Simulation summary

compound; symmetry; case; method; result
rock-salt BaS; Fm-3m, #225; -; r²SCAN+rVV10; "elastic shear modulus 27 GPa; Young's modulus 67 GPa"
Ta4NbC4; I4/m; dilute Se solute; DFT-r2SCAN; "enthalpy of solution of Se 2.97 eV; ΔH_sol(Se) at saturation 4.29 eV; Se solute misfit volume ΔV 13.4 Å³"
Ga2NiCo; P4/mmm, #123; (102) slab; DFT-r2SCAN; "adsorption energy E_ads of O at the r2SCAN level -0.01 eV; adsorption energy E_ads of C at the r2SCAN level 2.57 eV; difference in adsorption energies (C minus O) at the r²SCAN level 2.58 eV"
CuGePSe; Pca2_1, #29; -; DFT-r2SCAN; "crystallographic density Dx 5.04 g/cm3; formation energy ΔEcp relative to the most competing phases 4 meV/atom; atomisation energy per atom 3.64 eV per atom"
SnHgS3; C222_1, #20; -; DFT-r2SCAN; formation energy per atom -0.33 eV per atom
Ni3B; Pnma, #62; (001) slab, treated as non-magnetic; DFT-r2SCAN; electron work function 5.06 eV
Ti3CO2; Fddd, #70; (010) slab; DFT-r2SCAN; r2SCAN molecular adsorption energy of N2 -0.72 eV
Nb3TaGd12O28; C2/m, #12; -; DFT-r2SCAN; formation energy per atom -3.59 eV per atom